Calculated properties

At the DFT-PBEsol level, Cd₆Hg₂S₃Se₅ [R3m] shows an enthalpy of formation of -0.39 eV atom⁻¹.

According to WC, CoMnNi [P3m1] (+1.5% equibiaxial strain in (0001)) has an electronic DOS in a window of about ±0.2 eV centered on the Fermi energy of 1.535 states/eV per atom, an avg. Fermi velocity vF of 2.546 10⁵ m/s, an electron spin polarization in an energy window around EF of 2.99 % and a largest local magnetic moment (spin contribution) of 0.757 Bohr magnetons.

At the DFT-PBEsol level, rutile-type O₂Ta ([001], [100] shear strain component = +0.75%) shows an average nearest-neighbor distance of 2.007 Å, a d_min(O–first shell) of 2.007 Å and a longest O–neighbour distance in the first coordination sphere of 2.069 Å.

According to DFT-PBE, CCo₂FeSn [P4/mmm] (+1.5% equibiaxial strain in (001)) has a lattice constant a of 3.897 Å, a c-axis lattice parameter of 3.853 Å, a mass density of 8.638 g/cm3, an average nearest-neighbor distance of 2.098 Å, a d_min(Fe–first shell) of 1.927 Å and a longest Fe–neighbour distance in the first coordination sphere of 1.927 Å.

At the RPBE level, hcp Co [P6₃/mmc] (initialized in the P3̄m1 phase) shows an electronic DOS in a window of about ±0.2 eV centered on the Fermi energy of 0.861 states/eV per atom, an electron spin polarization in an energy window around EF of -65.85 % and a largest local magnetic moment (spin contribution) of 1.631 Bohr magnetons. Experimentally, it has an ordered moment of 1.72 μB (for Co, 0 K, neutron diffraction).

At the MACE-MPA-0 (machine-learned potential) level, AsBa₂O₆V [Amm2] shows a lowest q = 0 optical phonon frequency ν_opt (minus sign if imaginary) of 46.26 cm-1.

According to BLYP, TiOHCl [Pmm2] has a magnetization M of 0.40 μB per atom.

At the DFT-PBEsol level, ZrHf2C2Si [P3m1] (-2.4% biaxial strain in the (0001) plane) shows a lattice constant a of 3.204 Å, a c-axis lattice parameter of 9.443 Å, a mass density of 9.894 g/cm3, an average nearest-neighbor distance of 2.332 Å, a d_min(Hf–first shell) of 2.209 Å and a longest Hf–neighbour distance in the first coordination sphere of 2.311 Å.

At the DFT (LDA) level, a sheet of Sb (-1% biaxial strain in its plane) shows an E_vac − EF of 4.04 eV.

According to DFT-PBE, 3C-CSi (P = 6 GPa) has an average high-frequency dielectric constant of 6.931, a long-wavelength index of refraction (isotropic average) of 2.633 and a birefringence (ne − no) of 0.000. As measured, CSi (3C, F-43m) at ambient pressure has an electronic permittivity of 6.5. As measured, CSi (beta, F-43m) at ambient pressure has a refractive index of 2.66 (at 568 nm). As measured, CSi (hexagonal (synthetic moissanite), P63mc) at ambient pressure has a size of the birefringence of 0.043 (single crystal, at 589 nm).

According to DFT-r2SCAN, O₂RuS₂Sr₂ [Imm2] has a longest S–neighbour distance in the first coordination sphere of 3.354 Å.

According to DFT-r2SCAN, MoN₂W [P3̄m1] (+3% biaxial strain parallel to (112̄0), zero out-of-plane strain) has an electronic DOS in a window of about ±0.4 eV centered on the Fermi energy of 0.493 states/eV per atom, a ΔE vs. the undeformed cell of 48.61 meV/atom and an average in-plane normal stress (+ tensile, − compressive) of 24.41 GPa.

At the DFT-PBEsol level, HfTi [Pmm2] (under uniaxial strain of -1% in the [100] direction) shows an electronic DOS in a window of about ±0.2 eV centered on the Fermi energy of 0.880 states/eV per atom, a ΔE vs. the undeformed cell of 1.416 meV/atom and a tension-positive uniaxial stress of -2.224 GPa.

At the r2SCAN+D3(BJ) level, Mo₄SSe₇ [Pm] (under uniaxial strain of -2% in the [100] direction) shows a lattice constant a of 5.573 Å, a length of lattice vector b of 3.300 Å, a c-axis lattice parameter of 12.99 Å, a mass density of 6.731 g/cm3, an average nearest-neighbor distance of 2.479 Å and a d_min(Mo–first shell) of 2.388 Å.

According to revPBE, Ge₂Ni₃SiTi₃ [P6̄2m] has a calculated band-gap energy of 0.00 eV.

At the DFT (LDA) level, RuSi2 [Fm-3m] shows an electronic DOS in a window of about ±0.2 eV centered on the Fermi energy of 0.726 states/eV per atom and an avg. Fermi velocity vF of 5.808 10⁵ m/s.